1. cubic Na3Sb, -0.5% [001] uniaxial strain: vdW-DF3-opt1 energy relative to the unstrained cell 0.023 meV/atom, uniaxial stress, positive in tension -0.047 GPa
2. Zr-Nb compound Zr2Nb5 [No. 166]: r2SCAN+rVV10 density of states within about 0.2 eV of the Fermi level 1.541 states/eV per atom